Computed values

With DFT (LDA), we obtain for AgAuZnGeSe₄ (space group #82) a formation energy of -0.22 eV per atom.